Computed values

formula; symmetry; system; theory; remark; result
one HF molecule on free-standing graphene with a four-atom hole (one C and its three neighbours); -; at the transition state for passing through; r²SCAN+rVV10; -; "highest harmonic vibrational frequency of the guest (sheet fixed) 3114 cm^-1; frozen-sheet ν̃_harm of the 2nd highest guest mode 931 cm^-1; ω_harm of the guest (3rd highest mode, frozen sheet) 442 cm^-1; 4th highest harmonic wavenumber of the guest species (membrane atoms fixed) 368 cm^-1; 5th highest harmonic wavenumber of the guest species (membrane atoms fixed) 333 cm^-1; imaginary wavenumber along the reaction path (frozen sheet) 232 cm^-1"
InGaZnO4 (amorphous, low density, 5.53 g/cm³); -; O atom (neighbours Ga at 1.83 Å (which has 4 O), Zn at 1.98 Å (4 O), In at 2.16 Å (5 O), Zn at 2.49 Å (5 O)), melt-quench model no. 6, without defects, 1 eV smearing, energy calibration from the experimental ZnO peak position; LAK with a full core hole on r²SCAN geometries; "not checked against measurements; a learned potential made the glass"; "X-ray absorption cross-section σ at O K-edge peak 1 of 2 1.22 Mb; σ_peak (O K-edge, 2nd of 2 peaks) 0.72 Mb"
HfZrO4 (HZO); Pc; Ga–Ga complex (Ga(Hf)–Ga(Hf)), polar orthorhombic phase, Hf and Zr in alternate (001) planes, charge -1, spin 1/2, about C1 symmetry, nucleus: Hf with 7 O at 2.04 to 2.31 Å, 3.6 Å from the atom with the most spin; HSE06 hybrid DFT; this charge is never the stable one; N↑ − N↓ in the atom's Voronoi cell 0.000 electrons
sapphire (alumina); -; C–Si complex (C(Al)–Si(Al)), charge -1, spin 1/2, about C1 symmetry, nucleus: C with 2 O at 1.41 to 1.43 Å and 1 Si at 1.79 Å, part of the defect and with the most spin; DD-PBE0 on HSE06 geometries; -; "¹³C isotropic hyperfine parameter a_iso 462 MHz; ¹³C anisotropic hyperfine parameter b (A∥ = a + 2b) 78.1 MHz; N↑ − N↓ in the atom's Voronoi cell 0.719 electrons"
the reaction Ni(Me-amd)* → Ni* + Me-amd* on Al-terminated Ni2Al3(10-11); -; Me-amd: N,N'-dimethylacetamidinate; r²SCAN+rVV10//rev-vdW-DF2; the same calculation in rev-vdW-DF2 missed its lab check; reaction barrier measured from the adsorbed reactant 0.73 eV
β-gallium oxide; -; Hf–Zn complex (Hf(Ga)–Zn(Ga)), charge 0, on the Ga site with 6 O at 1.94 to 2.07 Å, atom: Hf with 6 O at 1.97 to 2.19 Å, part of the defect; HSE06 ΔSCF on r²SCAN geometries; "such values missed their lab check, which had only other elements; the frozen core may make Hf's shifts 10 to 20% too large"; Hf 4f binding energy minus that of hafnium substituting for gallium in charge state +1 -0.57 eV
(0001)-oriented β-Si3N4 with 6.0 NH2 and 6.0 NH surface species per nm²; -; band of the N-H stretch of hydrogen-bonded NH bonded to two Si (one mode per cell) at the reacting site after the step N-H* + B2H6 → N-B2H5* + H2, in-plane cell area of 1.5 nm²; r²SCAN+rVV10; "such values missed their lab check in r2SCAN+rVV10; the product may have lower forms"; "ν̃_harm 3305 cm^-1; harmonic frequency with H replaced by D 2415 cm^-1"
2H-molybdenum disulfide; -; C–P complex (C(S)–P(S)), 2H polytype, at the measured lattice, charge -1, C3v symmetry, atom: the defect's P, with 1 C and 3 Mo as neighbours; r2SCAN meta-GGA; -; "largest principal self-force constant with all other atoms frozen 13.1 eV/Å²; intermediate principal value of the onsite force-constant tensor Φ_ii (all other atoms clamped) 12.4 eV/Å²; lowest eigenvalue of the single-atom Hessian (all other atoms frozen) 12.2 eV/Å²"